rev-vdW-DF2 run on the reaction MoOBr3* → MoOBr2* + Br* on Mo(110) precovered with 8.9 C per nm², 1.12 nm² cell (remark: the layer has a lower arrangement that the search missed; the surface itself rearranges; may include a further rebuilding of the surface) finished: transition-state Mo–Br bond length for the bond being broken = 3.15 angstrom, ν‡ (magnitude of the imaginary frequency, fixed slab) = 44 cm-1, net Bader charge on the adsorbate in the activated complex = -1.77 e, zero-point energy contribution to the forward activation barrier = -0.01 eV
rev-vdW-DF2 run on the reaction MoOBr3* → MoOBr2* + Br* on Mo/Si-terminated tetragonal MoSi2(110) finished: transition-state Mo–Br bond length for the bond being broken = 3.59 angstrom, ν‡ (magnitude of the imaginary frequency, fixed slab) = 21 cm-1, net Bader charge on the adsorbate in the activated complex = -1.33 e, zero-point energy contribution to the forward activation barrier = -0.01 eV
rev-vdW-DF2 run on MoBr2* dissociation to MoBr* and Br* on the Mo/N termination of β-Mo2N(001) finished: transition-state Mo–Br bond length for the bond being broken = 3.19 angstrom, ν‡ (magnitude of the imaginary frequency, fixed slab) = 58 cm-1, net Bader charge on the adsorbate in the activated complex = -0.70 e, zero-point energy contribution to the forward activation barrier = -0.01 eV